Crystal & Space group & Case & Theory & Remark & Result \\
\hline
MoCoNi$_{2}$Si$_{5}$ & I$\bar{4}$m2 & - & HISS & - & D(E) averaged from about 0.2 eV below to about 0.2 eV above E$_{F}$ 0.252 states/eV per atom \\
MnCr$_{2}$TeO$_{8}$(100) surface & Cmmm & 9.5-Å-thick slab & MS0 & not the ground state & D(E) averaged from about 0.2 eV below to about 0.2 eV above E$_{F}$ 0.152 states/eV per atom; degree of spin polarisation around E$_{F}$ 98.76 %; largest local spin magnetic moment μ$_{spin}$ 2.781 μB \\
MgRhIn2 & Cmcm & - & r2SCAN & - & D(E) averaged from about 0.2 eV below to about 0.2 eV above E$_{F}$ 0.338 states/eV per atom \\
Sr$_{3}$Cu$_{2}$In$_{4}$(110) surface & C2/m & 17.2-Å-thick slab & PBEsol & doubtful: the cells may differ in a second way, such as a distortion that only some of them made, so their differences needn't come from the stated change & D(E) averaged from about 0.2 eV below to about 0.2 eV above E$_{F}$ 0.654 states/eV per atom \\